Computed values

According to transition-state theory on rev-vdW-DF2//r²SCAN+rVV10, H2O adsorbed on a full inhibitor layer of hexanethiol (bound by HexSH + OH* → C6H13S* + H2O; 4.2 per nm²) on amorphous HfO₂ with 6.7 OH/nm² (supercell area of 1.19 nm²) (remark: r2SCAN+rVV10 missed its lab check on layers' densities and losses; one patch of a glass that a learned potential made) has an activation energy for molecular desorption from the Arrhenius equation at 250 °C of 0.47 eV, a log10(k_des/s⁻¹) for molecular desorption at 150 °C of 10.4, a log10(k_des/s⁻¹) for molecular desorption at 250 °C of 11.5, a log10(k_des/s⁻¹) for molecular desorption at 350 °C of 12.2 and a log10(k_des/s⁻¹) for molecular desorption at 450 °C of 12.7. According to transition-state theory on optB88-vdW//r²SCAN+rVV10, MoCl5 adsorbed on a full inhibitor layer of butanal (bound by butanal → C4H7O* + ½ H2; 5.9 per nm²), less one molecule per cell, on bare Mo(110) slab (supercell area of 1.54 nm²) (remark: not checked against measurements; each molecule is taken to wait as the bound ion; the adsorbed precursor is ionized, so this holds only at about one per cell; with estimated vibrations) has an activation energy for molecular desorption from the Arrhenius equation at 400 °C of 1.52 eV, a log10(k_des/s⁻¹) for molecular desorption at 250 °C of 2.2, a log10(k_des/s⁻¹) for molecular desorption at 400 °C of 5.5 and a log10(k_des/s⁻¹) for molecular desorption at 550 °C of 7.5. At the transition-state theory on r²SCAN+rVV10 level, MoCl5 adsorbed on a full inhibitor layer of butyltrihydroxysilane (bound by Si(nBu)(OH)3 + OH* → SiC4H11O3* + H2O; 3.6 per nm²), less one molecule per cell, on amorphous Al₂O₃ with 7.2 OH/nm² (supercell area of 1.11 nm²) (remark: not checked against measurements; one patch of a glass that a learned potential made; the reference layer relaxed to a lower form; the slab has a lower form; with estimated vibrations) shows an activation energy for molecular desorption from the Arrhenius equation at 400 °C of 1.24 eV, a base-10 logarithm of the Arrhenius A factor for non-dissociative desorption in s⁻¹ at 400 °C of 17.1, a log10(k_des/s⁻¹) for molecular desorption at 250 °C of 5.1, a log10(k_des/s⁻¹) for molecular desorption at 400 °C of 7.8 and a log10(k_des/s⁻¹) for molecular desorption at 550 °C of 9.5. According to transition-state theory on HSE06-D3(BJ)//r²SCAN+rVV10, Hf(NO3)4 adsorbed on a full inhibitor layer of bis(dimethylamino)dimethylsilane (bound by SiMe2(NMe2)2 + H* → SiC4H12N* + C2H7N; 2.1 per nm²), less one molecule per cell, on amorphous SiO2 with 4.1 OH per nm² (1.45 nm² cell) (remark: not checked against measurements; one patch of a glass that a learned potential made; the reference layer relaxed to a lower form; the slab has a lower form; with estimated vibrations) has an activation energy for molecular desorption from the Arrhenius equation at 250 °C of 0.70 eV, a log10(k_des/s⁻¹) for molecular desorption at 150 °C of 9.3, a log10(k_des/s⁻¹) for molecular desorption at 250 °C of 10.9 and a log10(k_des/s⁻¹) for molecular desorption at 350 °C of 12.0. According to transition-state theory on ωB97M-V//r²SCAN+rVV10, H2O adsorbed on a full inhibitor layer of HCOOH (bound by HCOOH + NH2* → CHO2* + NH3; 4.3 per nm²) on a-Si₃N₄ slab terminated by NH₂ (4.3 nm⁻²) and NH (4.3 nm⁻²) (supercell area of 1.16 nm²) (remark: r2SCAN+rVV10 missed its lab check on layers' densities and losses; one patch of a glass that a learned potential made; the slab has a lower form) has an activation energy for molecular desorption from the Arrhenius equation at 250 °C of 0.43 eV, a log10(k_des/s⁻¹) for molecular desorption at 150 °C of 10.5, a log10(k_des/s⁻¹) for molecular desorption at 250 °C of 11.5, a log10(k_des/s⁻¹) for molecular desorption at 350 °C of 12.1 and a log10(k_des/s⁻¹) for molecular desorption at 450 °C of 12.5. According to transition-state theory on rev-vdW-DF2//r²SCAN+rVV10, bis(acetylacetonato)dioxomolybdenum adsorbed on a full inhibitor layer of aniline (bound by aniline → C6H6N* + ½ H2; 2.0 per nm²), less one molecule per cell, on bare W(110) slab (supercell area of 1.48 nm²) (remark: not checked against measurements; with estimated vibrations) has an activation energy for molecular desorption from the Arrhenius equation at 250 °C of 5.43 eV, a log10(k_des/s⁻¹) for molecular desorption at 150 °C of -41.9, a log10(k_des/s⁻¹) for molecular desorption at 250 °C of -29.5 and a log10(k_des/s⁻¹) for molecular desorption at 350 °C of -21.1. According to transition-state theory on HSE06-D3(BJ)//r²SCAN+rVV10, tetrakis(dimethylamido)titanium adsorbed on a full inhibitor layer of butanethiol (bound by BuSH + OH* → C4H9S* + H2O; 2.7 per nm²) on amorphous TiO₂ with 4.1 OH/nm² (supercell area of 1.46 nm²) (remark: not checked against measurements; one patch of a glass that a learned potential made; with estimated vibrations) has an activation energy for molecular desorption from the Arrhenius equation at 250 °C of 1.41 eV, a log10(k_des/s⁻¹) for molecular desorption at 150 °C of 7.4, a log10(k_des/s⁻¹) for molecular desorption at 250 °C of 10.7 and a log10(k_des/s⁻¹) for molecular desorption at 350 °C of 12.9. At the transition-state theory on rev-vdW-DF2//r²SCAN+rVV10 level, (cyclopentadienyl)trimethoxohafnium adsorbed on a full inhibitor layer of (dimethylamino)trimethylsilane (bound by SiMe3(NMe2) → SiC5H14N* + ½ H2; 1.9 per nm²), less one molecule per cell, on bare Ru(0001) slab (supercell area of 1.57 nm²) (remark: not checked against measurements; with estimated vibrations) shows an activation energy for molecular desorption from the Arrhenius equation at 250 °C of 1.93 eV, a log10(k_des/s⁻¹) for molecular desorption at 150 °C of 0.0, a log10(k_des/s⁻¹) for molecular desorption at 250 °C of 4.5 and a log10(k_des/s⁻¹) for molecular desorption at 350 °C of 7.4. At the transition-state theory on r²SCAN+rVV10 level, 3-hexyne adsorbed on OH-covered wurtzite CoO(0001) (5.7 bridging OH/nm²) as a model for the native oxide on Co (supercell area of 1.40 nm²) (remark: not checked against measurements) shows an activation energy for molecular desorption from the Arrhenius equation at 250 °C of 0.66 eV, a base-10 logarithm of the Arrhenius A factor for non-dissociative desorption in s⁻¹ at 250 °C of 16.8, a log10(k_des/s⁻¹) for molecular desorption at 150 °C of 8.9, a log10(k_des/s⁻¹) for molecular desorption at 250 °C of 10.5, a log10(k_des/s⁻¹) for molecular desorption at 350 °C of 11.5 and a log10(k_des/s⁻¹) for molecular desorption at 450 °C of 12.2. At the transition-state theory on ωB97M-V//r²SCAN+rVV10 level, MoO2Cl2 adsorbed on a full inhibitor layer of ethanol (bound by EtOH + OH* → C2H5O* + H2O; 3.4 per nm²), less one molecule per cell, on OH-terminated a-WO₃ (4.1 OH/nm²) as a model for tungsten native oxide (supercell area of 1.46 nm²) (remark: not checked against measurements; one patch of a glass that a learned potential made; with estimated vibrations) shows an activation energy for molecular desorption from the Arrhenius equation at 400 °C of 0.76 eV, a log10(k_des/s⁻¹) for molecular desorption at 250 °C of 10.5, a log10(k_des/s⁻¹) for molecular desorption at 400 °C of 12.1 and a log10(k_des/s⁻¹) for molecular desorption at 550 °C of 13.2. According to transition-state theory on rev-vdW-DF2//r²SCAN+rVV10, tetrakis(dimethylamido)hafnium adsorbed on a full inhibitor layer of aniline (bound by aniline + OH* → C6H6N* + H2O; 3.8 per nm²), less one molecule per cell, on disordered RuO₂ layer on Ru(0001), with 3.8 OH per nm² (a model of ruthenium's native oxide) (supercell area of 1.57 nm²) (remark: not checked against measurements; its electronic state is in doubt; one patch of a glass that a learned potential made; with estimated vibrations) has an activation energy for molecular desorption from the Arrhenius equation at 250 °C of 0.70 eV, a log10(k_des/s⁻¹) for molecular desorption at 150 °C of 10.7 and a log10(k_des/s⁻¹) for molecular desorption at 250 °C of 12.3. At the transition-state theory on rev-vdW-DF2//r²SCAN+rVV10 level, RuO4 adsorbed on a full inhibitor layer of 3-hexyne (bound by hexyne → C6H9* + ½ H2; 2.7 per nm²) on bare Cu(111) slab (supercell area of 1.48 nm²) (remark: not checked against measurements; the inhibitors move aside, over an unknown barrier; with estimated vibrations) shows an activation energy for molecular desorption from the Arrhenius equation at 250 °C of 2.52 eV, a log10(k_des/s⁻¹) for molecular desorption at 150 °C of -13.0, a log10(k_des/s⁻¹) for molecular desorption at 250 °C of -7.3 and a log10(k_des/s⁻¹) for molecular desorption at 350 °C of -3.4. At the transition-state theory on optB88-vdW//r²SCAN+rVV10 level, tetrakis(dimethylamido)hafnium adsorbed on TiN (100), bare (supercell area of 1.16 nm²) (remark: not checked against measurements) shows an activation energy for molecular desorption from the Arrhenius equation at 250 °C of 2.70 eV, a log10(k_des/s⁻¹) for molecular desorption at 150 °C of -8.6, a log10(k_des/s⁻¹) for molecular desorption at 250 °C of -2.5, a log10(k_des/s⁻¹) for molecular desorption at 350 °C of 1.7 and a log10(k_des/s⁻¹) for molecular desorption at 450 °C of 4.7. According to transition-state theory on optB88-vdW//r²SCAN+rVV10, MoCl5 adsorbed on a full inhibitor layer of butanethiol (bound by BuSH + OH* → C4H9S* + H2O; 3.1 per nm²) on amorphous Ta₂O₅ with 4.7 OH/nm² (supercell area of 1.27 nm²) (remark: not checked against measurements; one patch of a glass that a learned potential made; other bonds change too; the slab has a lower form; with estimated vibrations) has an activation energy for molecular desorption from the Arrhenius equation at 400 °C of 1.34 eV, a log10(k_des/s⁻¹) for molecular desorption at 250 °C of 3.9, a log10(k_des/s⁻¹) for molecular desorption at 400 °C of 6.9 and a log10(k_des/s⁻¹) for molecular desorption at 550 °C of 8.7. According to transition-state theory on HSE06-D3(BJ)//r²SCAN+rVV10, bis(ethylcyclopentadienyl)ruthenium adsorbed on a full inhibitor layer of ethanol (bound by EtOH + OH* → C2H5O* + H2O; 4.5 per nm²), less one molecule per cell, on hydroxylated monoclinic ZrO2(-111), with 4.5 bridging OH per nm² (1.33 nm² cell) (remark: not checked against measurements; with estimated vibrations) has an activation energy for molecular desorption from the Arrhenius equation at 250 °C of 0.90 eV, a log10(k_des/s⁻¹) for molecular desorption at 150 °C of 7.5, a log10(k_des/s⁻¹) for molecular desorption at 250 °C of 9.6 and a log10(k_des/s⁻¹) for molecular desorption at 350 °C of 11.0. At the transition-state theory on r²SCAN+rVV10 level, HfCl4 adsorbed on AlN(0001), with NH2 on three in four of the top Al atoms and NH3 on the rest (1.00 nm² cell) (remark: not checked against measurements; the polar slab has an unscreened field) shows an activation energy for molecular desorption from the Arrhenius equation at 250 °C of 1.56 eV, a base-10 logarithm of the Arrhenius A factor for non-dissociative desorption in s⁻¹ at 250 °C of 18.8, a log10(k_des/s⁻¹) for molecular desorption at 150 °C of 0.2, a log10(k_des/s⁻¹) for molecular desorption at 250 °C of 3.8, a log10(k_des/s⁻¹) for molecular desorption at 350 °C of 6.2 and a log10(k_des/s⁻¹) for molecular desorption at 450 °C of 7.9.